Calculated properties

hydroxylated α-cristobalite SiO₂(101) (single silanols, 4.9 OH/nm²), band of the bend of OH bonded to La and Si (the 3rd highest in wavenumber of 3 such; one mode per cell) at the reacting site after the step La-O-H* + HfCl4 → La-O-HfCl3* + HCl (earlier: LaCp3 binds at O-H and loses Cp as CpH, then H2O replaces the grafted group's Cp with OH, releasing CpH (twice)), 1.6 nm² cell by rev-vdW-DF2 (remark: such values missed their lab check in r2SCAN+rVV10; the product may have lower forms) -> harmonic wavenumber 764 cm^-1